formula & case & theory & remark & result \\
\hline
2×1-reconstructed Ge(100) with OH and H sharing each dimer and no alternation of the OH side along the row & reaction O-H* + InMe3 → O-InMe2* + CH4 (first ligand exchange), surface supercell of 1.28 nm² & ωB97M-V//r2SCAN+rVV10 & r2SCAN+rVV10 missed its lab check on barriers & activation energy from the adsorbed state 1.03 eV; saddle-point energy relative to the separated reactants -0.08 eV; E$_{a}$,rev (from adsorbed products) 1.74 eV; overall kinetic barrier for reaction and desorption (largest cumulative climb between any state and a later one) 1.03 eV \\
OH-terminated α-cristobalite SiO$_{2}$(101) with 4.9 OH nm⁻² as single silanols & reaction O-AlMe2* + MeNH2 → O-AlMe(NHMe)* + CH4 (co-reactant's ligand exchange; following O-H* + AlMe3 → O-AlMe2* + CH4; the grafted Al is bonded to one O and one OH of the surface), simulation cell of area 1.63 nm² & r2SCAN+rVV10 & this method missed its lab check on barriers & activation energy from the adsorbed state 0.85 eV; relative energy of the TS (separated reactants = 0) -0.30 eV; activation barrier for the reverse reaction, starting from the adsorbed products 0.28 eV \\